First-principles data

* Sr2In (P-62m): HSE06 (remark: doubtful) electronic density of states near the Fermi level (within about 0.2 eV) 0.556 states/eV per atom
* tetragonal SrCuO$_2$, biaxially strained by -3.6% in the (100) plane: LDA electronic density of states near the Fermi level (within about 0.2 eV) 0.178 states/eV per atom, mean carrier speed at the Fermi energy 6.658 10⁵ m/s, total energy per atom referenced to zero strain 28.79 meV per atom, mean in-plane normal stress in the tension-positive convention -10.78 GPa
* PbRhF$_6$ (lead rhodium fluoride) (R-3m): PBEsol+SOC electronic density of states near the Fermi level (within about 0.2 eV) 0.638 states/eV per atom, maximum local spin moment 0.600 μB, largest orbital moment magnitude on any atom 0.358 μB
* TiVCr$_2$N$_4$ (titanium vanadium chromium nitride) (Pmmm), at a pressure of 4 GPa: LAK electronic density of states near the Fermi level (within about 0.2 eV) 0.459 states/eV per atom, spin polarization ratio near the Fermi energy 5.04 %, maximum local spin moment 2.694 μB